DFT results

* CaSnWO6 in P312: PBEsol electron effective mass m* 0.68 mₑ
* monoclinic CdLi2SeSnTe3 in Cm, #8: HISS (remark: doubtful) electron effective mass m* 0.26 mₑ
* cubic KLiO6Ta2 in Fm-3m, #225: PBEsol electron effective mass m* 0.39 mₑ
* triclinic BeGeNa2S3Se in P1, #1: r2SCAN electron effective mass m* 2.06 mₑ
* tetragonal As2Ba2OSr2 in I4/mmm, #139: HSE06 electron effective mass m* 0.25 mₑ
* trigonal Pb5S4Te in P3m1, #156: TM electron effective mass m* 0.78 mₑ
* Zn2SnSiO6 in R3: r2SCAN electron effective mass m* 0.28 mₑ
* monoclinic BaCa2Sr2Te5 in C2/m, #12: AM05 (remark: doubtful) electron effective mass m* 0.35 mₑ
* monoclinic AcLaS3SeTl2 in Pm, #6: LAK (remark: doubtful) electron effective mass m* 0.95 mₑ
* Ba4Ra2As3I3 in P-1: SOGGA (remark: doubtful) electron effective mass m* 0.42 mₑ
* monoclinic LiLu3Na2S6 in C2/m, #12: vdW-DF-C09 (remark: doubtful) electron effective mass m* 0.46 mₑ
* half-Heusler AsIrTi: r2SCAN electron effective mass m* 0.24 mₑ
* rhombohedral HfMgO6Sc2 in R3, #146: r2SCAN (remark: doubtful) electron effective mass m* 2.31 mₑ
* rhombohedral Hg3STe3Zn in R3m, #160: HISS electron effective mass m* 0.06 mₑ
* cubic Ag3Br4Cs in Pm-3m, #221: r2SCAN electron effective mass m* 0.26 mₑ
* monoclinic MgO6Ta2 in C2/m, #12: HSE06 (remark: doubtful) electron effective mass m* 1.47 mₑ
* RaPbWO6 in P312: LDA electron effective mass m* 0.42 mₑ
* cubic NaRbS in F-43m, #216: r2SCAN electron effective mass m* 0.34 mₑ
* KSnH in P21/m: PBEsol+SOC electron effective mass m* 0.12 mₑ
* trigonal As2Sr3 in P-3m1, #164: LDA electron effective mass m* 0.44 mₑ
* monoclinic Ge3Pb3S2Se2Te2 in Cm, #8: HSE06 electron effective mass m* 0.29 mₑ
* Na2CaCd2Te4 in C2/m: r2SCAN electron effective mass m* 0.24 mₑ
* AuSbO4 in I-4: PBEsol electron effective mass m* 0.49 mₑ
* tetragonal AlIn4P5 in I-4, #82: AK13 electron effective mass m* 0.18 mₑ
* orthorhombic Na2PRb in Pmmn, #59: HSE06 electron effective mass m* 0.15 mₑ
* tetragonal GaNbO4 in I-4, #82: TASK (remark: doubtful) electron effective mass m* 4.27 mₑ
* triclinic CdMg5S2Se4 in P1, #1: HISS+SOC electron effective mass m* 0.23 mₑ
* tetragonal ClLa3O4 in P4/mmm, #123: SG4 electron effective mass m* 0.60 mₑ
* tetragonal Be2HgS4Zn in P-42m, #111: PBEsol+U electron effective mass m* 0.20 mₑ
* monoclinic Be2F3I in Cm, #8: rVV10 electron effective mass m* 0.46 mₑ
* triclinic Al4S2SeTe3 in P1, #1: SCAN+rVV10 electron effective mass m* 0.38 mₑ
* tetragonal Cl4Na2Yb in I4/mmm, #139: HSE06 electron effective mass m* 0.47 mₑ